With r2SCAN, we obtain for Y4HfIr5 (P4/mmm, no. 123) a G of 53.9 GPa, a Young's modulus of 145 GPa, a negative ratio of transverse to axial strain of 0.34, a crystallographic density D_x of 12.8 g/cc, a bulk modulus of 151 GPa and a universal anisotropy index A^U of 0.08.

Calculations on SrScPt2Ga4 (Amm2, no. 38) with r2SCAN yield a G of 38.6 GPa, a Young's modulus of 101 GPa, a negative ratio of transverse to axial strain of 0.31, a crystallographic density D_x of 8.93 g/cc, a bulk modulus of 84.6 GPa and a universal anisotropy index A^U of 1.2.

With r2SCAN, we obtain for DyMnGa (P-62m, no. 189) a G of 53.0 GPa, a Young's modulus of 129 GPa, a negative ratio of transverse to axial strain of 0.21, a crystallographic density D_x of 7.81 g/cc, a bulk modulus of 75.0 GPa and a universal anisotropy index A^U of 0.41.

With r2SCAN, we obtain for Sr3Ag4Ge4 (Immm) a G of 27.7 GPa, a Young's modulus of 71.7 GPa, a negative ratio of transverse to axial strain of 0.29, a crystallographic density D_x of 6.23 g/cc, a bulk modulus of 56.6 GPa and a universal anisotropy index A^U of 0.23.

Calculations on La3CuGeSe7 (P63) with r²SCAN+rVV10 yield a G of 30.4 GPa, a Young's modulus of 77.6 GPa, a negative ratio of transverse to axial strain of 0.28, a crystallographic density D_x of 6.00 g/cc, a bulk modulus of 58.0 GPa and a universal anisotropy index A^U of 0.07.

Calculations on Ti4NiCu (P4/mmm, no. 123) with r2SCAN yield a G of 59.1 GPa, a Young's modulus of 156 GPa, a negative ratio of transverse to axial strain of 0.32, a crystallographic density D_x of 5.85 g/cc, a bulk modulus of 140 GPa and a universal anisotropy index A^U of 0.98.

Calculations on CrSbO5 (C2/c, no. 15) with r²SCAN+U yield a G of 33.0 GPa, a Young's modulus of 85.2 GPa, a negative ratio of transverse to axial strain of 0.29, a crystallographic density D_x of 4.35 g/cc, a bulk modulus of 62.7 GPa and a universal anisotropy index A^U of 4.5.

With r2SCAN, we obtain for Ca2Pd3AuIn2 (P3m1) a G of 28.2 GPa, a Young's modulus of 75.5 GPa, a negative ratio of transverse to axial strain of 0.34, a crystallographic density D_x of 8.19 g/cc, a bulk modulus of 76.0 GPa and a universal anisotropy index A^U of 0.18.

With r2SCAN, we obtain for LaMg4Ag2 (Cmmm, no. 65) a G of 19.3 GPa, a Young's modulus of 51.4 GPa, a negative ratio of transverse to axial strain of 0.33, a crystallographic density D_x of 4.54 g/cc, a bulk modulus of 50.4 GPa and a universal anisotropy index A^U of 1.6.

With r²SCAN+rVV10, we obtain for CrSe2 (P63/mmc) a G of 22.8 GPa, a Young's modulus of 57.0 GPa, a negative ratio of transverse to axial strain of 0.25, a crystallographic density D_x of 5.75 g/cc, a bulk modulus of 31.9 GPa and a universal anisotropy index A^U of 3.2.

With r2SCAN, we obtain for Mo3RhN (Pm-3m, no. 221) a G of 147 GPa, a Young's modulus of 378 GPa, a negative ratio of transverse to axial strain of 0.29, a crystallographic density D_x of 10 g/cc, a bulk modulus of 298 GPa and a universal anisotropy index A^U of 0.35.

Calculations on Mg5Ag6In (Immm) with r2SCAN yield a G of 31.3 GPa, a Young's modulus of 82.1 GPa, a negative ratio of transverse to axial strain of 0.31, a crystallographic density D_x of 6.70 g/cc, a bulk modulus of 73.6 GPa and a universal anisotropy index A^U of 3.1.

Calculations on ordered BaSe0.5S0.5 (R-3m, no. 166) with r²SCAN+rVV10 yield a G of 25.0 GPa, a Young's modulus of 62.9 GPa, a negative ratio of transverse to axial strain of 0.26, a crystallographic density D_x of 4.67 g/cc, a bulk modulus of 43.5 GPa and a universal anisotropy index A^U of 1.0.

Calculations on Cr2RhTe6 (P-31m) with r²SCAN+rVV10 yield a G of 14.7 GPa, a Young's modulus of 39.6 GPa, a negative ratio of transverse to axial strain of 0.34, a crystallographic density D_x of 7.05 g/cc, a bulk modulus of 40.7 GPa and a universal anisotropy index A^U of 1.1.

Calculations on barium orthothiophosphate (P21/c, no. 14) with r²SCAN+rVV10 yield a G of 20.0 GPa, a Young's modulus of 50.7 GPa, a negative ratio of transverse to axial strain of 0.27, a crystallographic density D_x of 3.64 g/cc, a bulk modulus of 36.2 GPa and a universal anisotropy index A^U of 0.33.

Calculations on TaNb14Sn (P4/mmm, no. 123) with r2SCAN yield a G of 38.9 GPa, a Young's modulus of 109 GPa, a negative ratio of transverse to axial strain of 0.39, a crystallographic density D_x of 9.09 g/cc, a bulk modulus of 172 GPa and a universal anisotropy index A^U of 0.55.